formula & symmetry & case & theory & result \\
\hline
RhIr₂Te₄Se₂ & C2/m, monoclinic & - & DFT (PBEsol) & total magnetic moment per atom 0.0 Bohr magnetons per atom \\
Zr₂MoTc & Fm3̄m, cubic & - & r2SCAN+rVV10 & V/N 18 Å3/atom \\
rhombohedral CsGeCl₃ & - & - & r2SCAN+rVV10 & V/N 31 Å3/atom \\
GaAs, doped with 10^18 cm⁻³ Zn, grown at 650 °C with anion share 0.5 & - & - & HSE (33% exact exchange) defect energies in mass action & log10 p (cm^-3) 17.92; supersaturation expressed as a chemical potential difference -0.608 eV \\
Ni₂Ga₂Si & P3m1, trigonal & - & r2SCAN meta-GGA & ρ 7.21 g/cm^3; energy relative to competing phases 42 meV per atom; atomization energy per atom 4.31 eV atom⁻¹; D(E_F) 0.22 per eV per atom \\
YPdAs(111) & P4/nmm, tetragonal & - & r2SCAN+rVV10 & work function 3.9 eV \\
Ge with an initial As concentration of 1×10²⁰ cm⁻³ to a depth of 60 nm and a bulk Ga concentration of 1×10¹⁷ cm⁻³ after 0.004 s of diffusion at 700 °C & - & - & r2SCAN solubilities by mass action, with pair-diffusion equations & active surface dopant concentration N_s 1.85 10¹⁹ cm⁻³ \\
Pt3Ag/Co/Rh(111), 200 °C & - & - & RPBE & minimum exchange energy with the second layer 0.41 eV \\
ScIn(PO₄)₂ & I4̄m2, tetragonal & - & r2SCAN meta-GGA & V/N 11 Å3/atom \\
VW & P4/nmm & (110) surface & DFT (PBE) & E_surf 2.9 J/m² \\
wurtzite-derived Zn₂PN₃ & - & - & r2SCAN meta-GGA & formation energy -0.5 eV atom⁻¹ \\
PdAuZnGa & P4/nmm, tetragonal & - & r2SCAN meta-GGA & formation energy -0.4 eV atom⁻¹ \\